First-principles data

We ran r²SCAN+rVV10 on lithium and indium co-doped ZnO, hexagonal BN-like polymorph with planarity enforced, 4.17% and 4.17% of cation sites respectively (stress-free, one quasi-random Zn44Li2In2O48 cell) and found that its average AIM (Bader) charge of Zn is 1.31 e, its average AIM (Bader) charge of Li is 0.90 e, its average AIM (Bader) charge of In is 1.89 e and its average AIM (Bader) charge of O is -1.32 e. We ran PBE0-D3(BJ)//ωB97X-D3(BJ) on the gas-phase dissociation ZnEtF → ZnF + C2H5 (remark: not checked against measurements) and found that its bond dissociation energy at 0 K is 2.88 eV. We ran rev-vdW-DF2//r²SCAN+rVV10 on the reaction C4H10O3P* → C4H9* + HO3P* at a full inhibitor layer of butylphosphonic acid (bound by BuPO3H2 → PC4H10O3* + ½ H2; 5.4 per nm²) on bare Cu(111) (1.48 nm² cell) (remark: r2SCAN+rVV10 missed its lab check on layers' densities and losses; other bonds change too; the products may lie far above their lowest places) and found that its E_rxn, adsorbed final state is 2.54 eV. We ran r²SCAN+rVV10 on the reaction O-H* + MoF6 → O-MoF5* + HF on disordered RuO2 layer on Ru(0001), with 3.8 OH per nm² (a model of ruthenium's native oxide) (1.57 nm² cell) (remark: a structure isn't fully relaxed; one patch of a glass that a learned potential made; the reference surface relaxed to a lower form) and found that its QTAIM charge of the reacting Mo atom at the transition state is 2.99 e and its QTAIM charge of the reacting F atom at the transition state is -0.74 e. We ran rev-vdW-DF2//r²SCAN+rVV10 on the reaction Br* + H* → HBr(g) (recombinative desorption) at neighbouring atoms of two dimers in one row (Ge-Br and Ge-H) on otherwise clean Ge(001)-(2×1) surface (2.56 nm² cell) (remark: r2SCAN+rVV10 missed its lab check on barriers; no saddle was found) and found that its activation energy Ea is 1.64 eV. When the isolated neutral Re–Pt diatomic system (lowest electronic state found, relative to the separate atoms) is calculated with scalar-relativistic CCSD(T) (remark: not checked against measurements; lacks spin-orbit coupling, which matters here; less sure, as one determinant describes the pair poorly), the pair interaction energy at an interatomic distance of 2.2 Å is -2.855 eV. We ran r²SCAN+rVV10 on a wurtzite-phase AlN(0001) layer between two platinum (111) contacts held at the same potential (8 cation planes thick, fcc Pt strained to fit the film, abrupt single-domain model, planes counted from the interface that the polarization points away from) (remark: not checked against measurements; an electrode reconstructed) and found that its layer-resolved out-of-plane cation–anion polar shift (cation layer 7) is 0.59 Å and its layer-resolved out-of-plane cation–anion polar shift (cation layer 8) is 0.63 Å. When Mg on Zn's site next to interstitial O in InGaZnO4 (P2/m) (Ga and Zn ordered in rows, charge -2, atom: Ga with 5 O at 1.87 to 1.99 Å, 1.9 Å from the defect) is calculated with PBEsol ΔSCF on r²SCAN geometries (remark: such values missed their lab check, which had only other elements), the Ga 2p binding energy shift with respect to the pristine bulk is -0.96 eV. When P(O) in beta-Ga2O3 (threefold (two tetrahedral Ga neighbors) O site, charge +1, P relaxed off the site) is calculated with r²SCAN, the smallest eigenvalue of the on-site force-constant matrix of P is 22.8 eV/Å², the intermediate principal value of the onsite force-constant tensor Φii of the phosphorus atom is 23.6 eV/Å² and the on-site IFC of P (stiffest axis) is 26.3 eV/Å². When a surface Zr atom (bonded to 6 O, and to Cl of the adsorbate; 0.9 Å below the adsorbate-free surface's top heavy atom) beside the adsorbed product of the step MoO2Cl2 → MoO2Cl* + Cl* on bare (-111) surface of monoclinic ZrO2 (coverage 0.75 per nm²) is calculated with HSE06 ΔSCF on r²SCAN+rVV10 geometries (remark: its lab check passed, but had no case like this; its calibration, in a metal, may not carry over; the product may have lower forms; less sure for a transition metal in a compound), the Zr 3d5/2 XPS peak position on a binding-energy scale zeroed at the adsorbate-free surface's vacuum level and calibrated with one measured line is 187.20 eV. When the reaction O-H* + MoOF4 → O-MoOF3* + HF on amorphous HfO2 with 6.7 OH per nm² (1.19 nm² cell) is calculated with optB88-vdW//r²SCAN+rVV10 (remark: r2SCAN+rVV10 missed its lab check on barriers; includes a rearrangement of the surface; one patch of a glass that a learned potential made; the adsorbed molecule has a nearly broken bond; the products lie above the transition state; the saddle covers only part of the step), the reaction barrier from the adsorbed state is 0.84 eV. When interstitial O near the interface of amorphous HfO2 on amorphous InGaZn4O7 (1.2 Å into the amorphous HfO2 from interface 1, bonded to 2 O at charge +2, bonded to 2 Hf + 1 Zn at charge -2) is calculated with TASK (remark: one site in one model; a metastable level in HSE06; the glass itself may hold the carrier; the defect moves or rebonds away from this site; the same calculation in HSE06 missed its lab check), the (0/-1) charge transition level above the VBM of amorphous InGaZn4O7 is 0.93 eV. When the mean line of the regular N atoms inside the electrode in a stack of HfO2 (monoclinic, (010) orientation) between TiN(001) electrode layers is calculated with PBEsol on r²SCAN geometries (remark: one small model of the interface; the stack has a lower, rebuilt form), the 1σ site-to-site variation in initial-state ΔBE(N 1s) is 0.03 eV. We ran PBE0-D3(BJ)//ωB97X-D3(BJ) on electron ionization of gaseous CaI with loss of a neutral iodine atom to leave Ca⁺ + 2e⁻ (remark: not checked against measurements) and found that its reaction threshold energy from thermochemistry at 0 K is 8.97 eV. We ran r²SCAN+rVV10 on yttrium- and fluorine-doped tetragonal ZrO2 (space group P42/nmc) with Y on 3.12% of the cation sites and F on 1.56% of the anion sites (stress-free, one quasi-random Zr31YO63F cell) and found that its crystallographic density is 6.063 g/cc and its effective polar vibrational mode frequency is 207 cm⁻¹. We ran transition-state theory on rev-vdW-DF2//r²SCAN+rVV10 on the reaction [O]* + MoCl5 → Cl* + [O]MoCl4* at a full inhibitor layer of pivalic acid (bound by tBuCOOH → C5H9O* + O* + ½ H2; 2.6 per nm²) on clean Mo(110) (1.54 nm² cell, gas at 10 Pa) (remark: not checked against measurements; from a constrained structure, not a true saddle; the adsorbed precursor is ionized, so this holds only at about one per cell; the rate leaves out the wait in a deeper state, so may be far too fast; the top may be a constrained point on the way into the layer; with estimated vibrations) and found that its log10 k_fwd (k_fwd in s⁻¹, adsorbed reactant) at 400 °C is 8.5.